DFT results

- CO-precovered Ru(0001) (9.8 CO per nm²) with adsorbed O3, surface cell area 1.02 nm²: rev-vdW-DF2 (remark: this method missed its lab check on clean surfaces; an adsorbed state may be short-lived; it may split as it lands) adsorption energy (negative if bound) -2.96 eV
- MoOCl3 on Zn/Mo(110) at an Zn precoverage of 14.3 atoms/nm², surface cell area 1.12 nm²: r2SCAN+rVV10//rev-vdW-DF2 (remark: the same calculation in rev-vdW-DF2 missed its lab check on clean surfaces) adsorption energy (negative if bound) -2.33 eV